| compound | space group | case | functional | remark | result |
|---|---|---|---|---|---|
| CaFeC(101) surface | P4/nmm | 12.6 Å slab | HSE12s | doubtful: it includes the strain energy of another functional's geometry | surface energy 1.21 J m⁻² |
| Ta6WC7(001) surface | C2/m | 13.9 Å slab | r2SCAN+SOC | - | DOS near E_F (about ±0.2 eV) 0.293 states/eV per atom |
| chalcopyrite silver selenogallate | I-42d | zirconium-for-silver substitution (Zr(Ag)), site fraction 1/8 | LDA | doubtful: the moment doesn't fit the electron count, so bands are partly filled on this k-mesh | net μ_spin per cell 1.76 μ_B; highest spin moment of any atom 1.030 μ_B |
| Ba2Ir3O8(110) surface | C2/m | 5.6 Å slab | HSE06 | - | DOS near E_F (about ±0.2 eV) 0.323 states/eV per atom |
| Sr2Ag4SnGe3 | P-4m2 | neutral germanium-on-silver antisite defect (Ge(Ag)) (site 3 of 3), vs. pure elements, 30 atoms/cell | HSE06 | doubtful: it includes the strain energy of another functional's geometry | formation enthalpy 0.03 eV |
| Y8IrZn2 | C2/m | (110) surface, 4.8 Å film | HSE06 | - | calculated electronic band gap 0.00 eV |
| RbNbCl6 | R-3 | - | r2SCAN | doubtful | electron effective mass m* 2.09 m₀ |
| Y3Ru2Au(110) surface | P4/mmm | 12.0 Å slab | r2SCAN+D3(BJ)+SOC | - | work function φ 3.62 eV |
| YAu4Sn(110) surface | P4/mmm | 10.3 Å slab | PBEsol | - | DOS near E_F (about ±0.2 eV) 0.387 states/eV per atom |
| Ga2Al | P4/mmm | neutral native aluminum interstitial (Al(i)), in the gallium-rich limit, using a cell of 54 atoms | r2SCAN+SOC | doubtful: it includes the strain energy of another functional's geometry | formation enthalpy 0.43 eV |
| CuGaOS | P21/c | - | HSE06 | - | cell parameter a 8.617 Å; b lattice parameter 5.434 Å; cell length c 5.871 Å; density 4.389 g/cm^3; mean nearest-neighbour (NN) spacing 2.057 Å; angle between the a and c axes of the conventional cell 93.63 degrees |
| Y5CuGa4(110) surface | P4/mmm | 9.8 Å slab | r2SCAN | - | surface energy 1.07 J m⁻² |
| Ti2RuNiGe2(100) surface | Pmn21 | 5.7 Å slab | HSE06 | - | calculated electronic band gap 0.00 eV |
| Ba2La4Sb3O2 | I4/mmm | - | PBEsol | - | DOS near E_F (about ±0.4 eV) 0.455 states/eV per atom |
| Hg2Zn3Se4Te | R3m | - | MACE-MPA-0+D3(BJ) (machine-learned potential) | - | mean atomic volume 26.5 Å³ per atom |
| Fe2NiAl3 | P4/mmm | tin-for-aluminum substitution (Sn(Al)) (next to 6 Al, 4 Fe and 4 Ni), site fraction 1/12 | PBEsol | - | cell parameter a 2.887 Å; cell length c 8.500 Å; average of the 14 shortest interatomic distances from the doping site 2.690 Å; volumetric strain based on volume per atom 2.405 % |